PBEsol gives ZnHg3Cd4Te8 (space group C2) an excess enthalpy over a mechanical mixture of I-42d ZnCdTe2 and I-42d HgCdTe2 of 3.657 meV/atom. PBEsol gives ordered Zn0.25Hg0.25Cd0.5Te (space group #5) an excess enthalpy over a mechanical mixture of I-42d ZnCdTe2 and I-42d HgCdTe2 of 2.022 meV/atom.